{"formula": "BiSb3Se2S4", "case": "sheet", "xc": "HSE06@PBE", "calculated band gap [eV]": 1.26}
{"formula": "ilmenite CdSnO₃", "sg": "R3̄", "xc": "PBEsol", "calculated lowest direct bandgap [eV]": 1.193, "measured": "band gap 3.07 eV (ilmenite)"}
{"formula": "CrMoO₆", "sg": "P4cc", "xc": "PBEsol", "atomic volume [A^3/atom]": 12.6}
{"formula": "VTaO₄(100) surface", "sg": "Cmmm", "case": "13.1 Å thin film", "xc": "PBE", "N(E) within ~0.2 eV of EF [states/eV per atom]": 0.406, "spin polarisation of the electronic states near the Fermi level [%]": 70.60, "maximum local spin moment [μ_B]": 1.861}
{"formula": "ordered Ta₀.₅Nb₀.₅N(112̄0) surface", "sg": "P6̄m2", "case": "5.9 Å thin film", "xc": "PBEsol", "average nearest-neighbor distance [Å]": 2.058, "film thickness t from the outermost nuclear positions [Å]": 4.359, "shortest interatomic contact [Å]": 1.992}
{"formula": "ZnSc₂S₄", "sg": "Fd3̄m", "xc": "r²SCAN", "enthalpy of formation [eV/atom]": -1.86}
{"formula": "ordered AgCl₀.₆I₀.₂Br₀.₂", "sg": "Imm2", "xc": "PBEsol", "remark": "doubtful: the cell and its end members may not have kept one structure", "E_mix (ref. Ag₅Cl₃I₂ and Ag₅Cl₃Br₂, both Immm) [meV per atom]": 0.151}
{"formula": "CuAl2-type Fe₂B(101) surface", "case": "6.4 Å thin film", "xc": "PBEsol", "WF [eV]": 4.41, "measured": "Fe2B (I4/mcm): work function 3.3 eV"}
{"formula": "RbC₈(101̄0) surface", "sg": "P6/mmm", "case": "8.5 Å thin film", "xc": "PBE", "WF [eV]": 2.55}
{"formula": "ordered Sn₀.₂₅Si₀.₇₅", "sg": "P2₁/m", "case": "Ga dopant on a Sn site, site fraction 1/8", "xc": "PET-OMAD-S (machine-learned potential)", "substitutional energy [eV]": -0.54}
{"formula": "AlB₃N₄", "case": "two-dimensional crystal", "xc": "PET-OMat-S (machine-learned potential)", "enthalpy of formation [eV/atom]": -0.99}
{"formula": "Al2AsSb", "sg": "R3m", "case": "(11-20) surface, 14.6 Å film", "xc": "PBEsol", "remark": "doubtful: it includes the strain energy of another functional's geometry", "surface energy γ [J/m²]": 0.63}
{"formula": "HfPdSi", "sg": "Pnma", "case": "(010) surface, 5.8 Å film", "xc": "PBEsol", "remark": "doubtful: it includes the strain energy of another functional's geometry", "surface energy γ [J/m²]": 2.50}
{"formula": "La₂PdPt₃Ga₃Al₃", "sg": "P3m1", "xc": "PBEsol", "density [g/cm³]": 9.614, "average nearest-neighbor distance [Å]": 2.692, "a-axis length [Å]": 5.457, "length of lattice vector c [Å]": 8.435, "mean Pd–neighbor distance (6 nearest neighbors) [Å]": 2.634, "mean Pt–neighbor distance (6 nearest neighbors) [Å]": 2.632}
{"formula": "ZrTiVN₃(112̄0) surface", "sg": "P3m1", "case": "6.1 Å thin film", "xc": "PBE", "remark": "doubtful: it includes the strain energy of another functional's geometry", "surface energy γ [J/m²]": 2.34}
{"formula": "Cu2Cd Laves phase", "sg": "P63/mmc", "xc": "PBE", "a-axis length [Å]": 5.078, "length of lattice vector c [Å]": 8.040, "measured": "a = 4.96, c = 7.99 Å (MgZn2 type (C14))"}